{"compound": "splitting of Si(OH)3–CH3 (a cluster mimicking low-k organosilica) at the Si–C bond by OH⁻ under aqueous conditions", "system": "plus 3 explicit H2O, etchant conc. 1 M, proceeding associatively", "method": "B3LYP-D4/C-PCM", "remark": "this method missed its lab check", "Gibbs free energy rise ΔG (25 °C, between the two barrier-defining points of ωB97M-V) [kJ mol⁻¹]": 149.1}
{"compound": "HF-promoted aqueous-phase hydrolysis of the Ge-Si linkage in the Ge(SiH3)(OH)2-SiH3 cluster representing SiGe", "system": "with 3 extra water molecules treated explicitly, 1 mol L⁻¹ etchant, direct pathway involving no adduct", "method": "B3LYP-D4/C-PCM", "remark": "this method missed its lab check; ωB97M-V's barriers for Ge and SiGe are far above those from measured etch rates", "Gibbs free energy rise ΔG (25 °C, between the two barrier-defining points of ωB97M-V) [kJ mol⁻¹]": 170.2}
{"compound": "aqueous oxidation of the Si-Si bond of SiH(SiH3)2-SiH3 (a cluster model of silicon) by H2O2 with H3O⁺", "system": "3 extra explicit H2O, preassociated etchant at 1 mol/L, concerted oxidation", "method": "B3LYP-D4/C-PCM", "remark": "this method missed its lab check", "Gibbs free energy rise ΔG (25 °C, between the two barrier-defining points of ωB97M-V) [kJ mol⁻¹]": 127.3}
{"compound": "Si–N bond cleavage by H3PO4 together with H3O⁺ in the silicon nitride cluster model Si(NH2)2(OH)-NHSiH3 in aqueous solution", "system": "3 extra explicit H2O, [preassociated etchant] = 1 M, associative mechanism", "method": "B3LYP-D4/C-PCM", "remark": "this method missed its lab check; probably overstates the barrier, as another protonated group would leave first; ωB97M-V's Si-N barriers are far below those from measured etch rates", "Gibbs free energy rise ΔG (25 °C, between the two barrier-defining points of ωB97M-V) [kJ mol⁻¹]": 32.3}
{"compound": "HF attack on SiH3-Br with Si–Br cleavage in water", "system": "plus 3 explicit H2O, etchant conc. 1 M, proceeding associatively", "method": "B3LYP-D4/C-PCM", "remark": "this method missed its lab check", "Gibbs free energy rise ΔG (25 °C, between the two barrier-defining points of ωB97M-V) [kJ mol⁻¹]": 28.7}
{"compound": "Si-O bond scission in Si(OSiH3)2(CH3)-OSiH3 (low-k SiCOH cluster model) by aqueous HF2⁻ in the presence of NH4⁺", "system": "3 extra explicit H2O, [preassociated etchant] = 1 M, associative mechanism", "method": "B3LYP-D4/C-PCM", "remark": "this method missed its lab check", "Gibbs free energy rise ΔG (25 °C, between the two barrier-defining points of ωB97M-V) [kJ mol⁻¹]": 75.3}
{"compound": "Ga–P bond scission in GaCl2(H2O)-PH2, a molecular model of GaP, via acidic hydrolysis with H3O⁺ in water", "system": "extra explicit H2O: 3, etchant: 1 mol/L, reaction type: hydrolysis", "method": "B3LYP-D4/C-PCM", "remark": "this method missed its lab check; the metal has fewer neighbors than in many solids, so may react far more easily than its film; the metal may hold too few waters; ωB97M-V's barriers on metals are below measured ones", "Gibbs free energy rise ΔG (25 °C, between the two barrier-defining points of ωB97M-V) [kJ mol⁻¹]": 43.1}
{"compound": "aqueous GeH(GeH3)(OH)-H + HF2⁻ reaction (Ge–H scission in a cluster model of Ge)", "system": "with 3 extra water molecules treated explicitly, 1 mol L⁻¹ etchant, direct pathway involving no adduct", "method": "B3LYP-D4/C-PCM", "remark": "this method missed its lab check; ωB97M-V's barriers for Ge and SiGe are far above those from measured etch rates", "Gibbs free energy rise ΔG (25 °C, between the two barrier-defining points of ωB97M-V) [kJ mol⁻¹]": 123.4}
{"compound": "the aqueous cleavage of the Y-O bond of YF2(H2O)-OY(OH)2(H2O) (a cluster model of Y2O3) by F⁻", "system": "3 further explicit waters, etchant at 1 mol/L, a path on which the metal first binds the new group", "method": "B3LYP-D4/C-PCM", "remark": "this method missed its lab check; the metal has fewer neighbors than in many solids, so may react far more easily than its film; the metal may hold too few waters; ωB97M-V's barriers on metals are below measured ones; forms with a further bridge, which can be much lower, were left out", "Gibbs free energy rise ΔG (25 °C, between the two barrier-defining points of ωB97M-V) [kJ mol⁻¹]": 41.3}
{"compound": "the aqueous cleavage of the Zn-O bond of Zn(OH)(H2O)2-OZn(OH)(H2O)2 (a cluster model of an oxide of In, Ga, Zn or Sn, such as IGZO or ITO) by HCl", "system": "3 further explicit waters, etchant at 1 mol/L, its parts already together, a path on which the metal first binds the new group", "method": "B3LYP-D4/C-PCM", "remark": "this method missed its lab check; the metal has fewer neighbors than in many solids, so may react far more easily than its film; the metal may hold too few waters; ωB97M-V's barriers on metals are below measured ones; forms with a further bridge, which can be much lower, were left out", "Gibbs free energy rise ΔG (25 °C, between the two barrier-defining points of ωB97M-V) [kJ mol⁻¹]": 47.9}
{"compound": "cleavage of the Si–N bond by HF in water for the Si(CH3)3-NHSiH3 cluster model of SiCN", "system": "plus 3 explicit H2O, etchant conc. 1 M, proceeding associatively", "method": "B3LYP-D4/C-PCM", "remark": "this method missed its lab check; ωB97M-V's Si-N barriers are far below those from measured etch rates", "Gibbs free energy rise ΔG (25 °C, between the two barrier-defining points of ωB97M-V) [kJ mol⁻¹]": 47.6}
{"compound": "the aqueous cleavage of the W-O bond of WO2(OH)-OWO2OH (a cluster model of WO3) by NH3", "system": "3 further explicit waters, etchant at 1 mol/L, a path on which the metal first binds the new group", "method": "B3LYP-D4/C-PCM", "remark": "this method missed its lab check; the metal has fewer neighbors than in many solids, so may react far more easily than its film; the metal may hold too few waters; ωB97M-V's barriers on metals are below measured ones; forms with a further bridge, which can be much lower, were left out", "Gibbs free energy rise ΔG (25 °C, between the two barrier-defining points of ωB97M-V) [kJ mol⁻¹]": 82.7}
{"compound": "bond-breaking attack of water aided by F⁻ on the Si–Si bond of the Si model cluster Si(SiH3)F2-SiH3 in aqueous solution", "system": "plus 3 explicit H2O, etchant conc. 1 M, proceeding associatively", "method": "B3LYP-D4/C-PCM", "remark": "this method missed its lab check", "Gibbs free energy rise ΔG (25 °C, between the two barrier-defining points of ωB97M-V) [kJ mol⁻¹]": 72.6}
{"compound": "neutral hydrolysis of the Sn–N bond of Sn(OH)3-NHSn(OH)3 (a model cluster for the oxidized tin nitride surface) in water", "system": "model with 3 extra explicit waters, bond hydrolysis in pure water", "method": "B3LYP-D4/C-PCM", "remark": "this method missed its lab check; the metal has fewer neighbors than in many solids, so may react far more easily than its film; the metal may hold too few waters; ωB97M-V's barriers on metals are below measured ones; forms with a further bridge, which can be much lower, were left out", "Gibbs free energy rise ΔG (25 °C, between the two barrier-defining points of ωB97M-V) [kJ mol⁻¹]": 53.3}
{"compound": "oxidative reaction of CH3C(O)OOH with the Ge–Ge linkage of GeHF2–GeH3 (a molecular model of germanium) in aqueous medium", "system": "3 more waters included explicitly, 1 mol dm⁻³ etchant, oxidation proceeds stepwise", "method": "B3LYP-D4/C-PCM", "remark": "this method missed its lab check; ωB97M-V's barriers for Ge and SiGe are far above those from measured etch rates", "Gibbs free energy rise ΔG (25 °C, between the two barrier-defining points of ωB97M-V) [kJ mol⁻¹]": 89.3}
{"compound": "the aqueous cleavage of the Si-Si bond of Si(OSiH3)3-SiH3 (a cluster model of silicon under its native oxide) by HF2⁻", "system": "3 further explicit waters, etchant at 1 mol/L, associative path", "method": "B3LYP-D4/C-PCM", "remark": "this method missed its lab check; B3LYP-D4 and ωB97M-V disagree, so the saddle may be misplaced", "Gibbs free energy rise ΔG (25 °C, between the two barrier-defining points of ωB97M-V) [kJ mol⁻¹]": 108.5}